1. Cs6InAs3 in P21/m: r²SCAN+rVV10 magnetic moment per atom 0.00 μB per atom
2. Ca4H5(NH)(NH2) in Cm: r2SCAN magnetic moment per atom 0.00 μB per atom
3. BaSrWO5 in Pnma, No. 62: r2SCAN magnetic moment per atom 0.00 μB per atom
4. RbSc4As3Te2 in R-3m, No. 166: r2SCAN magnetic moment per atom 0.00 μB per atom
5. MnCH3PO3·H2O in Pmn21, No. 31: r²SCAN+U+rVV10 magnetic moment per atom 0.00 μB per atom
6. Cu2TaS4 in I-42m, No. 121: r²SCAN+D4 (remark: the magnetic order is undecided) magnetic moment per atom 0.00 μB per atom
7. Lu3Ga2Al3O12 garnet: r2SCAN magnetic moment per atom 0.00 μB per atom
8. Co3Pt4Si in Cmmm, No. 65: r2SCAN (remark: the magnetic order is undecided) magnetic moment per atom 0.79 μB per atom
9. ZnBe3Se4 in I-42m, No. 121: r²SCAN+rVV10 magnetic moment per atom 0.00 μB per atom
10. ilmenite-type NaNbO3 in R-3: HSE06 magnetic moment per atom 0.00 μB per atom
11. Zr3MoN4 in Pm-3m, No. 221: r2SCAN magnetic moment per atom 0.21 μB per atom
12. InRh12Sb10Se13 in P1, No. 1: r²SCAN+rVV10 magnetic moment per atom 0.00 μB per atom
13. LiSrYbAlSbSe2 in R-3m, No. 166: r2SCAN magnetic moment per atom 0.00 μB per atom
14. LiLa2CoO6 in I4/m: r2SCAN (remark: the magnetic order is undecided) magnetic moment per atom 0.20 μB per atom
15. Ag23InBAs7S32 in Cm, No. 8: HSE06 magnetic moment per atom 0.00 μB per atom
16. Ce4NiSb4 in I-42m, No. 121: LDA magnetic moment per atom 0.29 μB per atom
17. YMgWO5 in Pbam: r2SCAN magnetic moment per atom 0.00 μB per atom
18. Sc4Hf7N12 in C2/m: r2SCAN magnetic moment per atom 0.00 μB per atom
19. Th6Pd16In7 in Fm-3m, No. 225: r2SCAN magnetic moment per atom 0.00 μB per atom
20. Pd6Si2As in P-62m, No. 189: r2SCAN magnetic moment per atom 0.00 μB per atom
21. Cr4C3 in Pm-3m, No. 221: r2SCAN magnetic moment per atom 0.00 μB per atom
22. Ba3SiTeSe4 in P4/ncc, No. 130: r2SCAN magnetic moment per atom 0.00 μB per atom
23. NaCaMg4Cr4Si5O20(AsO4) in I-4c2, No. 120: r²SCAN+U magnetic moment per atom 0.00 μB per atom
24. mercury titanate in R3c, No. 161: r2SCAN magnetic moment per atom 0.00 μB per atom